DFT results

| compound | space group | case | method | remark | result |
|---|---|---|---|---|---|
| vacuum-separated ZrO2 (111) slab containing 5 cation layers and constructed from the monoclinic structure (space group P21/c) | - | 2 O per face in a 49 Å² surface unit cell, each replaced with 2 F | LDA on r2SCAN+rVV10 geometries | not checked against measurements | E_surf (mean of both faces, relative to the crystal and free HF and H2O at 0 K) 0.08 J/m^2; relative energy (references: monoclinic P21/c bulk, free HF and free H2O, 0 K) 25.5 meV per cation; energy of the exchange reaction between the bare film and HF, evolving H2O, per O replaced by 2 F (negative if exothermic) -2.215 eV; magnitude of the vacuum-level step across the film 0.00 eV |
| a free-standing (100) film of 16 cation layers cut from tetragonal (P42/nmc) Hf0.5Zr0.5O2 | - | indexed on a 3.6 × 3.6 × 5.2 Å cell, Hf and Zr in alternate planes, bare | PBEsol on r2SCAN+rVV10 geometries | not checked against measurements | E_surf (mean of both faces) 1.30 J/m^2; ΔE vs. bulk monoclinic (P21/c) 294.4 meV per cation; parent-crystal ΔE vs. bulk monoclinic (P21/c) 106.7 meV per cation; magnitude of the vacuum-level step across the film 0.00 eV |
| vacuum-separated HfO2 (011) slab containing 3 cation layers and constructed from the monoclinic structure (space group P21/c) | - | uncovered surfaces | r2SCAN on r2SCAN+rVV10 geometries | not checked against measurements | E_surf (mean of both faces) 1.86 J/m^2; ΔE vs. bulk monoclinic (P21/c) 1439.7 meV per cation; magnitude of the vacuum-level step across the film 0.66 eV |
| IrSi (001) | Pnma | outer planes as cut: Ir/Ir/Si/Si at depths of 0.0/0.6/1.4/2.3 Å, axes: 5.6 × 3.3 × 6.3 Å | rev-vdW-DF2 | not checked against measurements | E_surf (at mid-range chemical potentials) 3.00 J/m^2; E_surf (Si-poor limit) 2.67 J/m^2; E_surf (Si-rich limit) 3.33 J/m^2 |
| a free-standing (101) film of 5 cation layers cut from rutile (P42/mnm) TiO2 | - | bare | r2SCAN on r2SCAN+rVV10 geometries | not checked against measurements | E_surf (mean of both faces) 1.29 J/m^2; magnitude of the vacuum-level step across the film 0.01 eV |
| Ru | P63/mmc | (30-34) surface, unreconstructed, terrace ending in a close pair of planes, vicinal to (10-11), second lowest-energy edge termination in PBEsol, whose least coordinated atom is Ru with 7 neighbours | r2SCAN+rVV10 on rescaled PBEsol geometries | not checked against measurements; run without spin, though a magnetic state lies lower | E_surf 3.66 J/m^2 |
| substrate-free film of 10 cation planes cut parallel to (110) from a halite-type ZnO crystal (Fm-3m) | - | uncovered surfaces | PBEsol on r2SCAN+rVV10 geometries | not checked against measurements | E_surf (mean of both faces) 1.61 J/m^2; energy above the bulk wurtzite phase (P63mc) 484.1 meV per cation; energy of the crystal that it was cut from relative to the bulk wurtzite (P63mc) phase 226.5 meV per cation; magnitude of the vacuum-level step across the film 0.00 eV |
| free-standing SnO2 in the rutile structure (P42/mnm, (101) slab, thickness = 6 cation layers) | - | HCl coverage of 1 per 27 Å² on each side | r2SCAN on r2SCAN+rVV10 geometries | not checked against measurements | E_surf (mean of both faces, relative to the crystal and free HCl at 0 K) 0.51 J/m^2; total energy referenced to the bulk P42/mnm rutile phase and isolated HCl molecules (T = 0 K) 143.0 meV per cation; average adsorption energy E_ads per HCl molecule, referenced to the clean slab (negative if favourable) -2.066 eV |